Calculated properties

Compound; Space group; Case; Method; Remark; Result
α-cristobalite SiO₂(101) with 4.9 Q³ silanols/nm²; -; "C atom (in C8H17FeN2; bonded to 3 H and C; C-C 1.53 Å; one of 4 alike) of the adsorbed product of the step O-H* + Fe(iPr-amd)2 → O-Fe(iPr-amd)* + HiPr-amd (iPr-amd = N,N'-diisopropylacetamidinato), coverage 0.61 per nm²"; r2SCAN on r2SCAN+rVV10 geometries; the product may have lower forms; "ground-state Bader charge of C -0.02 e; max–min spread in initial-state C 1s chemical shifts among like atoms 0.22 eV"
oxygen vacancy near the a-La₂O₃/a-HfO₂ interface; -; 5.2 Å into the amorphous HfO2 from interface 2, at a site bonded to 3 Hf; TASK; "one site in one model; not converged with the cell's size; the same calculation in HSE06 missed its lab check"; (0/-1) charge transition level above the VBM of amorphous La₂O₃ 3.64 eV
reaction MoO₂Br₂* + Al* → MoO₂Br* + AlBr* on Mo(110) precovered with 14.3 Al per nm²; -; 1.12 nm² cell; rev-vdW-DF2; -; "Mo-Br bond length in the transition state (breaking bond) 3.17 Å; Br-Al bond length in the transition state (forming bond) 2.48 Å; magnitude of the imaginary vibrational wavenumber at the saddle point, slab kept rigid 50 cm⁻¹; ZPVE correction to the forward barrier height -0.01 eV"
otherwise clean GaN(10-10); -; "reaction SiH3* → SiH2* + H* (decomposition of an adsorbed fragment; the group's H moves to a surface Ga atom that is three or more bonds from its site, and its Si atom bonds to a surface N atom that is two bonds from its site) at two bonded surface atoms (Ga-H and N-SiH3), 1.32 nm² cell"; ωB97M-V//r2SCAN+rVV10; not checked against measurements; "reaction energy 0.57 eV; reaction energy for forming the product at the most favourable site found -0.49 eV"
NiSi₂; No. 225; Fe diffusion by exchange with a vacancy, on Ni's site, paired with a vacancy of Ni, rich limits set by the pure elements or spontaneous vacancies, ignoring other compounds; r²SCAN; "this method missed its lab check; diffusion in real samples may be far faster"; "Q with thermal equilibrium vacancies (Ni-rich limit) 6.24 eV; Q with thermal equilibrium vacancies (Si-rich limit) 5.90 eV"
bare monoclinic HfO₂(1̄11); -; reaction CCTBA → CO* + C11H10Co2O5* (dissociative adsorption), 1.31 nm² cell; RPBE//r2SCAN+rVV10; not checked against measurements; "reaction energy relative to the separated reactants 2.69 eV; best-site reaction energy, separated reactants to product (best of the sites found) 1.46 eV"
the reaction Rh(CH2CHCHCH2)* → Rh(CH2CHCHCH)* + H* on Rh(100); -; -; optB88-vdW//rev-vdW-DF2; this method puts whole depositions too far uphill; reaction energy at infinite separation of the adsorbed species 0.05 eV
diamond cubic Si; Fd-3m; Ga on Si's site next to Se on Si's site, in its lowest form at each charge; DD-r2SCAN; -; "relaxation volume in charge state 0 7.0 Å^3; slope of the defect formation energy versus biaxial strain in the (001) plane (tensile positive) for charge state 0 -55 meV/%; lowest slope of formation energy vs. tensile strain among defect orientations, uniaxial stress along [110], charge 0 -40 meV/%; rate of change of the formation energy with uniaxial-stress tensile strain along [110], q = 0, highest value over orientations -12 meV/%"
pristine copper (111) substrate; -; "surface Cu atom (bonded to H and 9 Cu, and to N of the adsorbate; 0.2 Å above the adsorbate-free surface's top heavy atom) beside the adsorbed product of the step N2H4 → NHNH2* + H* (N2H4 dissociates at a bond to H), coverage 1.14 per nm²"; r2SCAN ΔSCF on r2SCAN+rVV10 geometries; the product may have lower forms; "Cu 2p3/2 binding energy (referenced to the Fermi level, calibrated to one measured line) 932.56 eV; Cu 2p3/2 chemical shift referenced to the substrate's own Cu 2p3/2 line -0.25 eV; ΔBE_initial(Cu 2p3/2) vs. substrate peak -0.09 eV; final-state (screening) contribution to the Cu 2p3/2 binding energy shift from the substrate line -0.16 eV"
α-Al₂O₃; No. 167; Ni interstitial defect, neutral, averaged over directions; PBEsol (partly with r2SCAN force constants) + T-matrix and Boltzmann transport; the same calculation in r2SCAN missed its lab check; "lattice thermal conductivity at 300 K for a defect concentration of 1 × 10¹⁷ cm⁻³ 36.4 W m-1 K-1; phononic thermal conductivity at 300 K with 1 × 10¹⁸ defects per cubic centimeter 36.2 W m-1 K-1; lattice thermal conductivity (LTC) with 1 × 10^19 defects/cm^3 at T = 300 K 34.0 W m-1 K-1; lattice heat conductivity for 1 × 10²⁰ defects per cubic centimetre at 300 K 24.1 W m-1 K-1; 300 K lattice thermal conductivity at a defect density of 1E21 cm-3 9.61 W m-1 K-1"
H interstitial in amorphous In-Si-O (In:Si = 14:1); -; 152-atom sample no. 1; DD-PBE0; "a learned potential made the glass; the activation energy is too high, to judge by measurements on In-Ga-Zn oxides"; long-range migration enthalpy E_m from the ground-state site, q = +1 1.28 eV
non-crystalline In₂O₃; -; O atom (of those within 4 Å) whose 1s level changes most at an O vacancy (charge +2); r2SCAN with a full core hole; "such values missed their lab check; a learned potential made the glass; some sites aren't minima in HSE06; some sites include a lasting rearrangement of the glass"; "29-site mean of the normalised first moment M_1/M_0 of the O K-edge XAS (528–548 eV integration window, 1 eV broadening, calibrated against the measured ZnO peak) 538.16 eV; center of gravity of the O K-edge absorption spectrum between 528 and 548 eV (broadened by 1 eV, calibrated against the measured peak of ZnO, lowest of 29 sites) 537.78 eV; O K-edge absorption centroid (528–548 eV, 1 eV broadening, calibrated to the measured ZnO peak, maximum over 29 sites) 538.72 eV; 1σ of the O K-edge XANES centroid (N = 29 sites) 0.23 eV; site-averaged O K-edge XANES centroid for O coordinated by 3 In (17 sites, range 528–548 eV, broadening 1 eV, aligned to the experimental ZnO peak) 538.23 eV; site-averaged O K-edge XANES centroid for O coordinated by 4 In (11 sites, range 528–548 eV, broadening 1 eV, aligned to the experimental ZnO peak) 538.07 eV"